| formula | system | functional | bond-breaking Nb···Cl distance [Å] | MBO of the breaking Nb–Cl bond | bond-breaking H···O distance [Å] | MBO of the breaking H–O bond | forming Nb–O bond length [Å] | MBO of the forming Nb–O bond |
|---|---|---|---|---|---|---|---|---|
| transition state for the gas-phase protolysis reaction NbCl5 + CH3OH → Nb(CH3O)Cl4 + HCl | singlet path | ωB97X-D3(BJ) | 2.70 | 0.53 | 1.36 | 0.25 | 1.99 | 0.74 |